At the r2SCAN+rVV10 level, monoclinic Sr$_{2}$AuGaP in P2$_{1}$/m, monoclinic shows an absorption of a small sphere in water (400 to 700 nm) of 15 μm²/μm³ and an absorption of a small sphere in water (700 to 1350 nm) of 8.3 μm²/μm³. At the r²SCAN level, cubic V$_{6}$MnGa in Pm$\bar{3}$, cubic shows a shear modulus of 97.0 GPa, a Young's modulus of 244 GPa, a Poisson ratio of 0.26, a density of 6.78 g/cm³, a hydrostatic bulk modulus of 167 GPa and a universal anisotropy index of 0.08. At the r2SCAN+rVV10 level, monoclinic Cs$_{4}$AuI$_{7}$ in C2/m, monoclinic shows a volume of 51 Å³/atom. At the r²SCAN level, monoclinic Cs$_{2}$AgF$_{3}$ in C2/c, monoclinic shows a field gradient Vzz (Cs) of 5.25 ×10²¹ V/m², a field gradient's asymmetry (Cs) of 0.62, a quadrupole coupling size (Cs) of 0.435 MHz, a highest NQR line (Cs) of 0.089 MHz, a field gradient Vzz (Ag) of 16.0 ×10²¹ V/m² and a field gradient's asymmetry (Ag) of 0.68.